First-principles data

Se₃Cl₂ (#14), uniaxial ε_[100] = +2.4%, ε⊥ = 0
functional: r2SCAN+D3(BJ)
mean nearest-neighbor separation: 2.302 angstrom
smallest first-neighbour distance of selenium: 2.219 angstrom
longest Se bond length in the first coordination shell: 2.521 angstrom

PtSe₂, 2D sheet, -1% equibiaxial in-plane strain
functional: GGA-PBE
mean nearest-neighbor separation: 2.521 angstrom
thickness between the outermost atoms: 2.659 angstrom
smallest first-neighbour distance of platinum: 2.521 angstrom
longest Pt bond length in the first coordination shell: 2.521 angstrom

ZrTaAl4 (Imma), on the lattice of TiTaAl4
functional: GGA-PBE
mean nearest-neighbor separation: 2.736 angstrom
mean Zr-site bond distance (CN = 12): 2.881 angstrom

Te (Pmc21)
functional: GGA-PBE
remark: doubtful
mean nearest-neighbor separation: 3.042 angstrom

ZrHfSi₂ (#47), keeping the ZrTiSi₂ lattice
functional: GGA-PBE
mean nearest-neighbor separation: 2.705 angstrom
mean Hf-site bond distance (CN = 12): 2.869 angstrom

HfTiSe2Te2, sheet, on the lattice of HfZrSe2Te2
functional: GGA-PBE
mean nearest-neighbor separation: 2.707 angstrom
thickness between the outermost atoms: 3.607 angstrom
mean Ti-site bond distance (CN = 6): 2.698 angstrom

Ir7Pt (Cmmm), +2.4% biaxial strain in the (010) plane, other dimensions held
functional: r²SCAN
mean nearest-neighbor separation: 2.758 angstrom
smallest first-neighbour distance of platinum: 2.777 angstrom
longest Pt bond length in the first coordination shell: 2.798 angstrom

HfTiO4 (P21), +1.6% biaxial strain in the (001) plane, other dimensions held
functional: GGA-PBEsol
mean nearest-neighbor separation: 1.995 angstrom
smallest first-neighbour distance of hafnium: 2.057 angstrom
longest Hf bond length in the first coordination shell: 2.234 angstrom

ReSeTe, 2D sheet
functional: r²SCAN
mean nearest-neighbor separation: 2.579 angstrom
thickness between the outermost atoms: 3.172 angstrom
lattice constant a: 3.572 angstrom
mean Re-site bond distance (CN = 6): 2.604 angstrom

CrVO4 (I41md), +0.75% shear strain between [100] and [001]
functional: GGA-PBE
mean nearest-neighbor separation: 1.852 angstrom
smallest first-neighbour distance of vanadium: 1.784 angstrom
longest V bond length in the first coordination shell: 2.155 angstrom

TaVRu₂ (#123), -2.25% (001) biaxial strain, out-of-plane dimension fixed
functional: r²SCAN
mean nearest-neighbor separation: 2.578 angstrom
smallest first-neighbour distance of ruthenium: 2.509 angstrom
longest Ru bond length in the first coordination shell: 2.936 angstrom

Cs₂VPbCl₆ (#225), keeping the Cs₂VPbBr₆ lattice
functional: GGA-PBEsol
mean nearest-neighbor separation: 2.870 angstrom
d_avg (Cl site to first-shell neighbours): 2.555 angstrom

Cs₂SnBr₆ (#225), keeping the Cs₂SnI₆ lattice
functional: GGA-PBE
mean nearest-neighbor separation: 3.025 angstrom
d_avg (Br site to first-shell neighbours): 2.668 angstrom

V₂O₃ (#62), keeping the Ti₂O₃ lattice
functional: GGA-PBE
mean nearest-neighbor separation: 2.014 angstrom
mean V-site bond distance (CN = 7): 2.101 angstrom

MnFeCoNi (#10), -2.25% (001) biaxial strain, out-of-plane dimension fixed
functional: GGA-PBE
mean nearest-neighbor separation: 2.417 angstrom
smallest first-neighbour distance of manganese: 2.417 angstrom
longest Mn bond length in the first coordination shell: 2.489 angstrom

CdO, 2D sheet, keeping the SnO lattice
functional: GGA-PBEsol
mean nearest-neighbor separation: 2.191 angstrom
thickness between the outermost atoms: 2.265 angstrom
mean Cd-site bond distance (CN = 3): 2.198 angstrom

Ti₂CSn MAX phase (#194), [112̄0]–[11̄00] shear strain: +0.75%
functional: r²SCAN
mean nearest-neighbor separation: 2.341 angstrom
smallest first-neighbour distance of titanium: 2.138 angstrom
longest Ti bond length in the first coordination shell: 2.147 angstrom

HfWN₂ (#187), [0001]–[112̄0] shear strain: +2.25%
functional: GGA-PBEsol
mean nearest-neighbor separation: 2.158 angstrom
smallest first-neighbour distance of hafnium: 2.265 angstrom
longest Hf bond length in the first coordination shell: 2.323 angstrom

Ge₃C (#156), [112̄0]–[11̄00] shear strain: +3.38%
functional: GGA-PBE
mean nearest-neighbor separation: 2.163 angstrom
smallest first-neighbour distance of carbon: 2.007 angstrom
longest C bond length in the first coordination shell: 2.228 angstrom

Ag5In3Sb4 (Pmm2), +1.6% biaxial strain in the (001) plane, other dimensions held
functional: GGA-PBEsol
mean nearest-neighbor separation: 2.960 angstrom
smallest first-neighbour distance of silver: 2.881 angstrom
longest Ag bond length in the first coordination shell: 3.452 angstrom

Na9Ga4 (Cmcm), -4.5% biaxial strain in the (001) plane, other dimensions held
functional: r²SCAN
mean nearest-neighbor separation: 2.871 angstrom
smallest first-neighbour distance of gallium: 2.390 angstrom
longest Ga bond length in the first coordination shell: 2.488 angstrom

Hf₂Zr₅N₇ (#166), -2.25% (0001) biaxial strain, out-of-plane dimension fixed
functional: GGA-PBE
mean nearest-neighbor separation: 2.246 angstrom
smallest first-neighbour distance of zirconium: 2.257 angstrom
longest Zr bond length in the first coordination shell: 2.285 angstrom

RuPtPdNi (#47), [001]–[010] shear strain: +3%
functional: GGA-PBEsol
mean nearest-neighbor separation: 2.627 angstrom
smallest first-neighbour distance of platinum: 2.627 angstrom
longest Pt bond length in the first coordination shell: 2.707 angstrom

WS₂, 2D sheet, +3% equibiaxial in-plane strain
functional: GGA-PBEsol
mean nearest-neighbor separation: 2.420 angstrom
thickness between the outermost atoms: 3.071 angstrom
smallest first-neighbour distance of tungsten: 2.420 angstrom
longest W bond length in the first coordination shell: 2.420 angstrom